Calculated properties

revPBE gives ordered Al₀.₇₅In₀.₂₅N (P4̄3m) (on the lattice of InGa3N4) a calculated smallest direct gap of 1.980 eV.
PBE gives ordered Hf₀.₅Zr₀.₅O₂ (P2₁) (remark: doubtful) a hole mass (harmonic mean over directions) of 2.485 m_e.
vdW-DF-C09 gives ZrPbTe₄ (Cmc2₁) (on the lattice of ZrGeTe4) a density of states within about 0.4 eV of the Fermi level of 0.243 states/eV per atom.
PBE gives Al₈As₇Bi (Pmm2) (remark: doubtful) a mean electron effective mass of 0.30 electron masses.
PBEsol predicts that ordered Sc₀.₅Ga₀.₅N (P3m1) has a lowest optical phonon at the zone centre (negative if imaginary) of 144.9 cm⁻¹, a mean electronic relative permittivity of 6.605, a long-wavelength refractive index (mean over directions) of 2.570 and a birefringence (extraordinary less ordinary index) of -0.039.
r2SCAN predicts that Ga₂Al₂As₃Sb (Pm) (on the lattice of Ga2Al2P3Sb) has a mean distance to the nearest neighbour of 2.413 Å and a mean distance from the As site to its 4 nearest neighbours of 2.404 Å.
PW91 predicts that Pt₃Li (Pm3̄m) has a volume of 14.6 Å³ per atom.
PBEsol gives ordered Hf₀.₁₂₅Ti₀.₈₇₅Si (Pm) (remark: doubtful: it includes the strain energy of another functional's geometry) a formation energy of -0.85 eV per atom.
r2SCAN predicts that Pt₃B (Pnma) has a volume of 13.3 Å³ per atom.
PET-OMat-S (machine-learned potential) predicts that RbAu (Pm3̄m) (on the lattice of CsAu) has a bulk modulus of 6 GPa.
PBE+D3(BJ) gives AuAlCl4 (C2/m) a calculated smallest direct gap of 1.856 eV.
PW91 gives a nanosheet of PbO a calculated band gap of 2.71 eV.
MACE-MPA-0 (machine-learned potential) predicts that LaScCO (R3m) has an elastic constant C44 of 57.90 GPa, a Poisson's ratio (Hill average) of 0.266, a longitudinal speed of sound in a polycrystal of 5.829 km/s, a transverse speed of sound in a polycrystal of 3.292 km/s and an elastic Debye temperature of 439.3 K.
PBEsol gives a nanosheet of PtMoTe₄ a density of states within about 0.2 eV of the Fermi level of 0.794 states/eV per atom and a largest spin moment on one atom of 0.000 μB.
LDA predicts that In2SbP (P4mm) has a mean Fermi velocity of 5.180 10⁵ m/s.
MS2 predicts that CSi₃ (P4̄m2) (at 9 GPa) has a density of states at the Fermi level of 0.101 states/eV per atom.
r2SCAN gives a sheet of GeBi2Te4 (remark: doubtful) an electron affinity of 4.01 eV.
LDA predicts that PbCdSe2 (R-3m) has a hole mass (harmonic mean over directions) of 0.444 m_e.
revPBE gives RuCoSi₄ (R3̄m) a volume of 14.2 Å³ per atom.
GW (G₀W₀@PBE) gives B1 SrS a calculated smallest direct gap of 4.469 eV. As measured, it has a smallest direct gap of 4.83 eV (NaCl structure, 2 K, at X).
PET-OMat-S (machine-learned potential) gives YScInN₃ (P3m1) a volume of 13.1 Å³ per atom.
PBE gives GaScO₃ (R3m) a formation energy of -2.44 eV per atom.
HSE06 predicts that Al5BP6 (P3m1) has a calculated band gap of 1.64 eV.
HSE06@PBE predicts that AlBP₂ (P3m1) (+2% biaxial strain in the (0001) plane) has a calculated smallest direct gap of 1.585 eV.
PBE predicts that a nanosheet of WZrS₄ (+1% uniaxial strain in its plane, at right angles to a shortest lattice vector) has a work function of 6.06 eV.
SevenNet-l3i5+D3(BJ) (machine-learned potential) gives ordered Si₀.₅Ge₂.₅N₄ (Pm) (+1.6% biaxial strain in the (001) plane) an energy relative to the unstrained cell of 6.099 meV/atom and a mean in-plane stress, positive in tension of 4.983 GPa.
PBE predicts that ordered SnS₀.₅Se₀.₅ (R3̄m) (-3% biaxial strain in the (10-10) plane) has a lowest optical phonon at the zone centre (negative if imaginary) of -49.81 cm⁻¹.
PBEsol gives ZrTiO4 (P-4m2) (at 6 GPa) a change in volume of -3.077 %.
LDA predicts that HfTiN₂Cl₂ (Pmm2) has a formation energy of -2.19 eV per atom.
HSE06@PBE gives KH₂PO₃Te (Cm) (+2.4% uniaxial strain along [010]) a calculated smallest direct gap of 4.141 eV.
r2SCAN gives ordered Sn₀.₂₅Si₀.₇₅O₂ (Immm) a lattice constant a of 5.645 Å, a lattice constant b of 6.039 Å, a lattice constant c of 6.248 Å, a density of 5.160 g/cm³ and a mean distance to the nearest neighbour of 1.799 Å.
MACE-MPA-0 (machine-learned potential) predicts that a nanosheet of HfSe₂ has a lowest optical phonon at the zone centre (negative if imaginary) of 111.8 cm⁻¹.